## β-Si3N4(0001) slab with surface densities of 6.0 nm⁻² for Cl and 6.0 nm⁻² for NH, reaction N-H* + RuO4 → N-RuO3(OH)*, in-plane cell area 1.50 nm²
r²SCAN+rVV10 results
remark: not checked against measurements
ΔE, separated reactants → adsorbed products: 2.63 eV

## amorphous HfO2 bearing 6.7 fluorine atoms per square nanometer, reaction HfCl4 → HfCl3* + Cl* at a full inhibitor layer of aniline (bound by aniline → aniline*; 3.3 per nm²), in-plane cell area 1.19 nm²
optB88-vdW//r²SCAN+rVV10 results
remark: not checked against measurements; a surface atom is drawn up, over an unknown barrier; one patch of a glass that a learned potential made; the slab has a lower form
ΔE, separated reactants → adsorbed products: -0.63 eV

## bare W(110) slab, reaction C5H14NSi* + H2 → SiMe3(NMe2) + H* at a full inhibitor layer of (dimethylamino)trimethylsilane (bound by SiMe3(NMe2) → SiC5H14N* + ½ H2; 2.0 per nm²), in-plane cell area 1.48 nm²
rev-vdW-DF2//r²SCAN+rVV10 results
remark: r2SCAN+rVV10 missed its lab check on layers' densities and losses
ΔE, separated reactants → adsorbed products: -0.44 eV
ΔEr for non-interacting reactants going to non-interacting products: 0.46 eV
byproduct desorption energy, E_des: 0.91 eV

## TiN(100) (clean surface), reaction Mo(CO)6 → Mo(CO)5* + CO* at a full inhibitor layer of bis(dimethylamino)dimethylsilane (bound by SiMe2(NMe2)2 → SiC4H12N* + C2H6N*; 1.1 per nm²), less one molecule per cell,, in-plane cell area 1.78 nm²
optB88-vdW//r²SCAN+rVV10 results
remark: not checked against measurements; its electronic state is in doubt
ΔE, separated reactants → adsorbed products: -2.09 eV

## amorphous MoO3 with 4.1 OH per nm² (a model of molybdenum's native oxide), carrying the product of Ru(chd)(CO)3 → Ru(chd)(CO)2* + CO, reaction Ru(chd)(CO)2* + H2 → Ru(chd)(CO)2(H2) (which leaves the surface), 1.46 nm² cell
optB88-vdW//r²SCAN+rVV10 results
remark: not checked against measurements; its electronic state is in doubt; one patch of a glass that a learned potential made; the precursor's own reaction is doubtful
ΔE, separated reactants → adsorbed products: 0.30 eV
byproduct desorption energy, E_des: 1.27 eV

## a-Al2O3 with a surface OH coverage of 7.2 per nm², reaction [C2H3O2]* + MoO2(acac)2 → acac* + [C2H3O2]MoO2(acac)* (MoO2(acac)2 = bis(acetylacetonato)dioxomolybdenum) at a full inhibitor layer of acetic acid (bound by AcOH + OH* → C2H3O2* + H2O; 5.4 per nm²), less one molecule per cell,, in-plane cell area 1.11 nm²
r²SCAN+rVV10 results
remark: not checked against measurements; one patch of a glass that a learned potential made; the reference layer relaxed to a lower form; the slab has a lower form
ΔE, separated reactants → adsorbed products: 0.46 eV

## NiAl(110) (clean surface), reaction Ru(EtCp)2 → C14H17Ru* + H* (by C-H scission; Ru(EtCp)2 = bis(ethylcyclopentadienyl)ruthenium), in-plane cell area 0.92 nm²
RPBE//r²SCAN+rVV10 results
remark: not checked against measurements
ΔE, separated reactants → adsorbed products: 1.29 eV

## Cl(0.5 ML, fourfold hollow)/Cu(100) in a c(2×2) structure, reaction MoO2Cl2 → MoO2Cl2 (which only trades Cl with the surface, and is left with no bond to it), in-plane cell area 1.01 nm²
optB88-vdW//r²SCAN+rVV10 results
remark: not checked against measurements; a product has no bond to the surface, and might desorb
ΔE, separated reactants → adsorbed products: -0.48 eV

## amorphous SiO2 with 4.1 OH per nm², reaction C10H23OSi* + H* → C10H24OSi at a full inhibitor layer of (dimethylamino)dimethyl(octyl)silane (bound by SiMe2(nOct)(NMe2) + H* → SiC10H23* + C2H7N; 2.8 per nm²), 1.45 nm² cell
r²SCAN+rVV10 results
remark: this method missed its lab check on layers' densities and losses; one patch of a glass that a learned potential made; the slab has a lower form
reaction energy excluding product desorption: 1.83 eV
reaction energy ΔE, products fully separated: 2.97 eV
byproduct desorption energy, E_des: 1.14 eV

## disordered RuO2 on Ru(0001) with an OH density of 3.8 nm⁻² (ruthenium native-oxide model), reaction O-H* + Hf(NEtMe)4 → O-Hf(NEtMe)3* + HNEtMe (Hf(NEtMe)4 = tetrakis(ethylmethylamido)hafnium), in-plane cell area 1.57 nm²
RPBE//r²SCAN+rVV10 results
remark: not checked against measurements; its electronic state is in doubt; one patch of a glass that a learned potential made
ΔE, separated reactants → adsorbed products: 0.22 eV
ΔEr for non-interacting reactants going to non-interacting products: 0.13 eV
ΔE_rxn (separated reactants → separated products, surface annealed): 0.25 eV
byproduct desorption energy, E_des: -0.09 eV

## (0001)-oriented Ru with a (2×2) superstructure of hcp-bound O (one O per four surface Ru atoms), reaction Ru(EtCp)2 → C14H17Ru* + H* (by C-H scission, with the H going to the surface's O; Ru(EtCp)2 = bis(ethylcyclopentadienyl)ruthenium) at a full inhibitor layer of aniline (bound by aniline → C6H6N* + ½ H2; 4.0 per nm²), less one molecule per cell,, in-plane cell area 1.76 nm²
optB88-vdW//r²SCAN+rVV10 results
remark: not checked against measurements
ΔE, separated reactants → adsorbed products: -0.03 eV

## OH-terminated a-WO3 (4.1 OH/nm²) as a model for tungsten native oxide, reaction Mo(cht)(CO)3 → Mo(cht)(CO)2* + CO (Mo(cht)(CO)3 = tricarbonyl(cycloheptatriene)molybdenum), in-plane cell area 1.46 nm²
rev-vdW-DF2//r²SCAN+rVV10 results
remark: not checked against measurements; one patch of a glass that a learned potential made
ΔEr for non-interacting reactants going to non-interacting products: 0.74 eV
ΔE_rxn (separated reactants → separated products, surface annealed): 0.59 eV

## Mo(110), with half a layer of O in threefold hollows (2×1), reaction MoO2Cl2 → MoO2Cl* + Cl*, 1.12 nm² cell
optB88-vdW//r²SCAN+rVV10 results
remark: not checked against measurements; other bonds change too; the path was followed in a higher electronic state
ΔE, separated reactants → adsorbed products: -2.16 eV

## dimerized Si(100)-(2×1) slab bearing one NH2 per dimer along one side of the row and one H per dimer along the other, reaction [C4H9S]* + HfCl4 → Cl* + [C4H9S]HfCl3 at a full inhibitor layer of butanethiol (bound by BuSH + NH2* → C4H9S* + NH3; 3.4 per nm²), in-plane cell area 1.18 nm²
r²SCAN+rVV10 results
remark: not checked against measurements
ΔE, separated reactants → adsorbed products: -0.09 eV

## bare cubic TaN(100), distorted, reaction Hacac → C5H8O2* (in which its C bonds to the surface's N; Hacac = acetylacetone (enol)), 1.54 nm² cell
r²SCAN+rVV10 results
remark: not checked against measurements; a structure isn't fully relaxed; the ideal slab's distortion is peculiar to this cell
ΔE, separated reactants → adsorbed products: -2.39 eV

## Si0.5Ge0.5(100) with OH on each dimer's Si and H on its Ge, on alternate sides of the row, reaction Ge-H* + MoOCl4 → Ge-(MoOCl4·H)*, in-plane cell area 1.22 nm²
r²SCAN+rVV10 results
remark: not checked against measurements; one random arrangement of the alloy
ΔE, separated reactants → adsorbed products: -0.67 eV

## bare Co(0001) slab, reaction MoCl5 → MoCl5* (between the inhibitors) at a full inhibitor layer of butylphosphonic acid (bound by BuPO3H2 → PC4H10O3* + ½ H2; 5.4 per nm²), less one molecule per cell,, in-plane cell area 1.47 nm²
rev-vdW-DF2//r²SCAN+rVV10 results
remark: not checked against measurements; the inhibitors move aside, over an unknown barrier
ΔE, separated reactants → adsorbed products: -0.86 eV